Computed values

formula  symmetry  case  method  remark  n_H(295 K) from the magnitude of the mean Hall coefficient [×10²² cm⁻³]  Hall mobility at 295 K normalized to a 1 nm mean free path [cm2/V·s]
Y2Ni12As7  P-6, No. 174  r²SCAN geometry  LAK + Boltzmann transport with a constant mean free path  the same calculation in r2SCAN missed its lab check; so anisotropic that a polycrystal's value can lie far from the mean  0.788  2.89
D022 NbPd3  I4/mmm  r2SCAN structure  PBEsol + Boltzmann transport with a constant mean free path  the same calculation in r2SCAN missed its lab check  20.8  0.225
half-Heusler MgAuSn  F-43m, No. 216  r²SCAN geometry  PBEsol + Boltzmann transport with a constant mean free path  the same calculation in r2SCAN missed its lab check  2.79  1.85
Sc3GaC  Pm-3m, No. 221  r²SCAN geometry  LAK + Boltzmann transport with a constant mean free path  the same calculation in r2SCAN missed its lab check; its Fermi surface is small, so slight doping could change this greatly  0.0482  6.60